First-principles data

Within r2SCAN, H segregant at the Σ11 (113)[1-10] STGB in fcc Ag (one solute atom per 0.70 nm²) (remark: not checked against measurements) is found to have a free-surface segregation energy from an interstitial site in bulk Ag (negative if bound) (solute at its most stable site on either fracture surface) of -0.57 eV.